DFT results

scalar-relativistic ωB97M-V gives an isolated pair of neutral Cr and Os atoms (lowest electronic state found, relative to the separate atoms) (remark: not checked against measurements) an energy relative to the separated atoms at R = 0.7 Å of 687.5 eV, an energy relative to the separated atoms at R = 0.8 Å of 384.8 eV and an energy relative to the separated atoms at R = 0.9 Å of 221.0 eV.

r2SCAN-D4/SMD//B3LYP-D4 predicts that OH⁻-mediated Ge–Si bond scission in the SiGe model cluster Ge(OH)3-SiH3 in water (3 extra explicit H2O, [etchant] = 1 M, associative pathway) (remark: this method missed its lab check; ωB97M-V's barriers for Ge and SiGe are far above those from measured etch rates) has an overall free-energy barrier ΔG‡ (25 °C, largest climb from the reactants or any earlier minimum) of 78.2 kJ mol⁻¹ and a per-bond log10 TST rate (rate in s⁻¹) for 1 M etchant at T = 25 °C of -0.9.

RPBE//rev-vdW-DF2 predicts that CH2OH* → CHOH* + H* on the Al-terminated θ-CuAl2(001) surface has an activation energy from the adsorbed reactant of 1.64 eV.

r2SCAN+rVV10 predicts that a surface Si atom (bonded to 3 Si, and to Cl of the adsorbate; 0.3 Å below the adsorbate-free surface's top heavy atom) beside reacted ClF3 (split into Cl (on Si) and 3 × F (on Si)) on pristine p(2×2)-reconstructed Si(100) with buckled dimers (adsorption density 0.85 nm⁻²) (remark: other products may be lower) has a minimum bond distance r_min(Si–Si) of 2.35 angstrom, a longest Si-Si bond distance of 2.41 angstrom and a substrate–adsorbate bond distance d(Si–Cl) of 2.07 angstrom.

HSE06 on r2SCAN geometries gives a Zn atom (bonded to 4 O; 3.33 Å from the defect) at an O vacancy holding one H (charge -1; as H on metal; the missing O was bonded to 1 Ga and 2 Zn; nearest metals Ga at 1.7 Å, Zn at 1.9 Å, Zn at 2.1 Å, Ga at 3.2 Å and Ga at 3.6 Å) in InGaZnO4 (amorphous) (remark: such values missed their lab check; a learned potential made the glass; it may ionize in a larger cell; metals trap two of the electrons, and in HSE06 such forms are almost never as stable as charge +1) a QCC C_Q for Zn-67 of 31.4 MHz.

ωB97M-V//ωB97X-D3(BJ) gives the gas-phase ion-pair formation e⁻ + SiHClBrI → SiHBrI⁺ + Cl⁻ + e⁻ (remark: not checked against measurements) an E_th (thermochemical, 0 K) of 8.45 eV.

ωB97X-D3(BJ) gives gaseous LaMeCl2⁺ (doublet, cation of: dichloro(methyl)lanthanum) a La–C interatomic distance of 3.335 angstrom, a central atom–ligand distance d(La–Cl) of 2.498 angstrom, a smallest angle subtended at lanthanum by its carbon and chlorine neighbours of 96 deg, a largest ∠C–La–Cl of 99 deg and a θ(Cl–La–Cl) of 110 deg.

transition-state theory on r2SCAN+rVV10 predicts that one NH3 molecule in amorphous phase of SiO2 (bottleneck of one cell, ring = 12 Si + 12 O, d(bottleneck center–nearest atom) = 2.2 Å in the unperturbed host, guest–host d_min = 2.10 Å for H···O) (remark: not checked against measurements; a learned potential made the glass; a lower path may be missing; uncertain by an order of magnitude or more; a real film may be far more permeable) has a decimal logarithm of the permeability P (mol m⁻¹ s⁻¹ Pa⁻¹) of that simulation cell in the dilute-gas limit at 200 °C of -20.7, a decimal logarithm of the permeability P (mol m⁻¹ s⁻¹ Pa⁻¹) of that simulation cell in the dilute-gas limit at 400 °C of -18.9 and a decimal logarithm of the permeability P (mol m⁻¹ s⁻¹ Pa⁻¹) of that simulation cell in the dilute-gas limit at 900 °C of -17.0.

LDA on PBEsol geometries gives randomly placed Si atoms on W sites in ditungsten nitride (I4_1/amd, No. 141) (defect-to-lattice-site ratio 6.2:100, corresponding to 9% of the tungsten positions) (remark: many defects may have changed form on relaxing) a DOS at E_F of 0.45 states/(eV atom).

transition-state theory with Eckart tunneling on ωB97M-V//ωB97X-D3(BJ) predicts that the gas-phase insertion reaction of SiCl2 with SiCl4 giving Si2Cl6 (remark: this method missed its lab check on rates; may be far slower at low pressure) has a log₁₀[k_∞(100 °C)/(cm³ molec⁻¹ s⁻¹)] of -23.0, a log₁₀[k_∞(200 °C)/(cm³ molec⁻¹ s⁻¹)] of -21.2, a log₁₀[k_∞(300 °C)/(cm³ molec⁻¹ s⁻¹)] of -20.1 and a log₁₀[k_∞(400 °C)/(cm³ molec⁻¹ s⁻¹)] of -19.2.

scalar-relativistic MP2 gives an isolated Si⁰–Cl⁰ atom pair (ΔE = E_pair − ΣE_atom, lowest electronic state identified) (remark: not checked against measurements) an energy relative to the separated atoms at R = 0.9 Å of 101.6 eV, an energy relative to the separated atoms at R = 1 Å of 68.47 eV, an energy relative to the separated atoms at R = 1.1 Å of 44.14 eV, an energy relative to the separated atoms at R = 1.2 Å of 26.85 eV, an energy relative to the separated atoms at R = 1.3 Å of 15.12 eV and an energy relative to the separated atoms at R = 1.4 Å of 7.422 eV.

rev-vdW-DF2 with HSE06 band edges gives a F dopant on an O site (FO) in sapphire (aluminium oxide) (using elemental reference phases for the atomic chemical potentials) (remark: not checked against measurements) an E_form (E_F at midgap) of 0.70 eV and a defect charge state q (E_F at midgap) of 1 e.